First-principles data

* two-atom system of uncharged C and Ar in free space, head-on impact, CM-frame energies, lowest electronic state obtained: scalar-relativistic PBE0 (remark: not checked against measurements) minimum approach distance at an energy of 1000 eV 0.3133 Å, minimum approach distance at an energy of 3000 eV 0.1838 Å
* amorphous SiO$_2$ with 4.1×10¹⁴ OH/cm², acetic acid adsorbed, cell footprint 1.45 nm²: rev-vdW-DF2//r²SCAN+rVV10 (remark: not checked against measurements; one patch of a glass that a learned potential made; the slab has a lower form) adsorption energy of the intact molecule, negative when bound -1.05 eV
* elementary step ScCl* + H* ⟶ Sc* + HCl* on Al/Sc-terminated Al$_3$Sc(111): rev-vdW-DF2 (remark: this method missed its lab check; no saddle, and the path may rise further) forward barrier on the proposed reaction coordinate, measured from the reactants adsorbed apart from each other 2.90 eV
* OSG (SiCOH) with one methyl group per three Si atoms (modeled as Si$_{30}$C$_{10}$O$_{55}$H$_{30}$), reaction Si-O + HCl → Si-Cl + H-O of one molecule with one Si-O bond, at a typical Si–O–Si linkage of 137°, breaking bond 1.62 Å, target Si bonded to 4 O, leaving O to 2 Si: r²SCAN+rVV10 (remark: this method missed its lab check on reaction energies; the glass is a bond-switching model) energy of reaction from the separated gas molecule and glass, negative when energetically favored 1.07 eV
* reaction SF$_2$Cl(g) → SF$_2$(g) + Cl(g): CCSD(T)//ωB97X-D3(BJ) (remark: not checked against measurements) D_0 0.95 eV
* InGaZnO4 in P2/m, N on O's site next to Si on Ga's site, Ga and Zn ordered in rows, charge +1, spin 1/2, on the O site with 2 Ga and 2 Zn at a mean 2.03 Å, about C1 symmetry, nucleus: In with 6 O at 2.13 to 2.28 Å, 3.26 Å from the atom with the most spin: PBEsol on HSE06 geometries (remark: the isotropic part lacks core polarization) ¹¹⁵In isotropic hyperfine constant -8.54 MHz, axial hyperfine parameter b for indium-115 (with A∥ = a + 2b) -0.02 MHz
* two-atom system of uncharged Mn and As in free space, spin treatment: unrestricted, state: lowest found: scalar-relativistic MP2 (remark: less sure, as one determinant describes the pair poorly; unlike r2SCAN's) number of unpaired electrons (n$_α$ − n$_β$) at r = 1 Å 0.00, number of unpaired electrons (n$_α$ − n$_β$) at r = 1.1 Å 2, number of unpaired electrons (n$_α$ − n$_β$) at r = 1.2 Å 6
* electron-induced heterolytic cleavage RuO$_2$H → Ru(O)H⁺ + O⁻ in the gas phase: ωB97M-V//ωB97X-D3(BJ) (remark: not checked against measurements; unsure, as CCSD(T) disagrees; a ground state's spin is unsure) thermodynamic energy threshold E$_{thr}$ at 0 K 12.43 eV